diffusion of the Si vacancy along the coincidence interface of tetragonal WSi2(110) with Ti-terminated TiN(111), matched at 4:9 surface cells, rotated by 0.2°, TiN strained by 1.2% and 0.4%
functional: r2SCAN
remark: this method missed its lab check; an idealized interface
migration barrier in the easiest direction minus the bulk's, plus the segregation energy: 0.44 eV

diffusion of the pair of substitutional Mg and a vacancy on Si sites along the coincidence interface of tetragonal MoSi2(110) with Ti-terminated TiN(111), matched at 4:9 surface cells, rotated by 0.1°, TiN strained by 0.9% and 0.6%
functional: r2SCAN
remark: this method missed its lab check; an idealized interface; may be too low, as the bulk's cell is small
migration barrier in the easiest direction minus the bulk's, plus the segregation energy: -0.33 eV